Computed values

At the HSE level, F on the O site neighboring Zr on the Hf site in ferroelectric orthorhombic hafnium dioxide (charge 0, spin 1/2, on the O site with 3 Hf at a mean 2.10 Å, about C1 symmetry, nucleus: Hf with 7 O at 2.05 to 2.23 Å, 3.38 Å from the atom with the most spin) (remark: hardly checked against measurements for such a metal; the electron may be partly the host's own; the isotropic part lacks core polarization) shows a principal component of A(¹⁷⁷Hf) with the smallest absolute value of 23.5 MHz, a ¹⁷⁷Hf HFC principal value A_ii (second largest in magnitude) of 25.6 MHz and a ¹⁷⁷Hf HFC principal value A_ii (greatest in magnitude) of 26.1 MHz.